PaVO<sub>5</sub> (Pnma, orthorhombic) by r²SCAN+rVV10 -> computed band gap 3.33 eV
ordered HfPtSn<sub>0.5</sub>Ge<sub>0.5</sub> (Pmn2<sub>1</sub>, orthorhombic) by DFT-HSE06 -> computed band gap 0.00 eV
Ga<sub>4</sub>O<sub>5</sub> (C2/c, monoclinic) by DFT-HSE06 -> computed band gap 3.72 eV
Co<sub>3</sub>Ni<sub>2</sub>Pt (P-1, triclinic) by DFT-r2SCAN -> computed band gap 0.00 eV
KBa<sub>5</sub>Po(BO<sub>3</sub>)<sub>3</sub> (I4/mcm, tetragonal) by DFT-HSE06 -> computed band gap 1.85 eV
ordered TiRu<sub>2</sub>Sn<sub>0.5</sub>Ge<sub>0.5</sub> (P4/mmm, tetragonal) by DFT-HSE06 -> computed band gap 0.73 eV
Be<sub>4</sub>ZrN<sub>4</sub> (C2/c, monoclinic) by DFT-HSE06 -> computed band gap 3.09 eV
Cd<sub>3</sub>AsI<sub>3</sub> (Cmc2<sub>1</sub>, orthorhombic) by DD-RSH-CAM with spin-orbit coupling -> computed band gap 2.55 eV